Calculations on a Cl atom (bonded to Nb; Cl-Nb 2.31 Å) of intact adsorbed NbCl5 on amorphous HfO2 with 6.7 OH groups/nm² (coverage 0.84 × 10¹⁴ cm⁻²) with PBEsol ΔSCF on r2SCAN+rVV10 geometries (remark: its lab check passed, but had no case like this; one small patch, and a learned potential made the glass; a bond of the surface opens) yield a Cl 2p3/2 BE (vs. E_vac of the adsorbate-free surface, one-point calibration to experiment) of 203.56 eV.